At the LDA level, monoclinic PdCo₂Pt₅Ni₂ [P2/m] shows an electronic DOS in a window of about ±0.2 eV centered on the Fermi energy of 1.307 states/eV per atom, a spin polarization near the Fermi level of -42.58 % and a maximum atom-resolved spin moment of 1.833 Bohr magnetons.